DFT results

Ni6GeSi (space group P4/mmm, #123), +2% axial strain along [001] at fixed cross-section; DFT-PBE; strain energy Es: 3.819 meV per atom; stress along the uniaxial loading direction (positive for tension): 5.505 GPa
copper cadmium tin oxide (Cu2CdSnO4) (space group P312, #149), (10-10)-plane biaxial strain: +3%, cell clamped out of plane; MACE-MPA-0 (machine-learned potential); strain energy Es: 20.80 meV per atom; mean in-plane stress (negative in compression): 7.120 GPa
monoclinic HfO2 (space group P21/c), +4.5% biaxial strain in the (001) plane; DFT-PBEsol (remark: doubtful); strain energy Es: 56.73 meV per atom
scandium indium nitride (ScInN2) (space group P-3m1, #164), -2.4% [0001] uniaxial strain; DFT-PBE; strain energy Es: 7.343 meV per atom; stress along the uniaxial loading direction (positive for tension): -7.748 GPa
SbBiN2O (space group Cc, #9), under +3.6% shear between [010] and [001]; DFT-PBEsol; strain energy Es: 1.721 meV per atom; shear stress: 0.954 GPa
BiSbSe2Te, freestanding sheet, -2% in-plane biaxial strain; PET-OMat-S (machine-learned potential); strain energy Es: 5.285 meV per atom; mean in-plane 2D stress (positive = tensile): -1.368 N/m
indium aluminum nitride (InAlN2) (space group P3m1, #156), -1.5% [0001] uniaxial strain; DFT-r2SCAN; strain energy Es: 2.775 meV per atom; stress along the uniaxial loading direction (positive for tension): -4.475 GPa
β-Li2SO4, -2% [010] uniaxial strain; SevenNet-l3i5 (machine-learned potential); strain energy Es: 0.804 meV per atom; stress along the uniaxial loading direction (positive for tension): -1.038 GPa
strontium gold manganese arsenide (SrAuMnAs2) (space group I-4m2, #119), under +5.4% shear between [001] and [100]; MACE-MPA-0 (machine-learned potential); strain energy Es: 2.364 meV per atom; shear stress: 0.648 GPa
Ni2GeSi (space group P21/m), +2% biaxial strain in the (001) plane; SevenNet-0 (machine-learned potential); strain energy Es: 4.013 meV per atom; mean in-plane stress (negative in compression): 2.452 GPa
CdZnS2 (space group P-4m2), -1% biaxial strain in the (110) plane; Stillinger-Weber (force field); strain energy Es: 1.585 meV per atom; mean in-plane stress (negative in compression): -1.183 GPa
ScGaAlN3 (space group I4mm), -1.5% uniaxial strain along [110]; MACE-MPA-0 (machine-learned potential); strain energy Es: 1.521 meV per atom; stress along the uniaxial loading direction (positive for tension): -3.222 GPa
CdHgSSe (space group P3m1), -0.75% uniaxial strain along [11-20]; DFT-PBE; strain energy Es: 0.214 meV per atom; stress along the uniaxial loading direction (positive for tension): -0.296 GPa
potassium sodium hydride (KNaH2) (space group P4/mmm, #123), under +3% shear between [110] and [001]; RPBE+D3; strain energy Es: 0.715 meV per atom; shear stress: 0.410 GPa
InZnSiN3 (space group Cc), +2.4% biaxial strain in the (001) plane; DFT-r2SCAN; strain energy Es: 14.63 meV per atom; mean in-plane stress (negative in compression): 8.101 GPa
Cu2BiSbS4 (space group P21/m, #11), +2.4% axial strain along [010] at fixed cross-section; DFT-PBE; strain energy Es: 3.059 meV per atom; stress along the uniaxial loading direction (positive for tension): 2.011 GPa
TiNi2AuZn2 (space group P4mm), -2.4% biaxial strain in the (100) plane, other dimensions held; PET-OMAD-S (machine-learned potential); strain energy Es: 15.25 meV per atom; mean in-plane stress (negative in compression): -8.215 GPa
alpha-Si3N4, -2.25% biaxial strain parallel to (0001); SevenNet-0 (machine-learned potential); strain energy Es: 15.21 meV per atom; mean in-plane stress (negative in compression): -10.37 GPa
TaNb2P3 (space group Cm), -4.5% uniaxial strain along [010], other dimensions held; MACE-MPA-0+D3(BJ) (machine-learned potential); strain energy Es: 49.31 meV per atom; stress along the uniaxial loading direction (positive for tension): -24.67 GPa
lithium aluminum gallium oxide (Li4AlGa3O8) (space group P1, #1), +2.4% biaxial strain parallel to (001); DFT-r2SCAN; strain energy Es: 6.336 meV per atom; mean in-plane stress (negative in compression): 4.318 GPa
Ta3VO10 (space group Pm), -3% uniaxial strain along [010], other dimensions held; DFT-PBE (remark: doubtful: the cells may differ in a second way, such as a distortion that only some of them made, so their differences needn't come from the stated change); strain energy Es: 14.32 meV per atom; stress along the uniaxial loading direction (positive for tension): -10.24 GPa
platinum palladium ruthenium silicide (Pt2Pd3RuSi3) (space group Pm, #6), -2.25% [100] uniaxial strain; PET-OMat-S (machine-learned potential); strain energy Es: 3.250 meV per atom; stress along the uniaxial loading direction (positive for tension): -3.091 GPa
LaCoO3 (space group Imma), -4.5% biaxial strain in the (010) plane; CHGNet 0.3.0 (machine-learned potential); strain energy Es: 23.15 meV per atom; mean in-plane stress (negative in compression): -6.743 GPa
copper telluride (Cu3Te2) (space group P4mm, #99), +1.5% biaxial strain parallel to (001); PET-OMat-S (machine-learned potential); strain energy Es: 2.327 meV per atom; mean in-plane stress (negative in compression): 1.212 GPa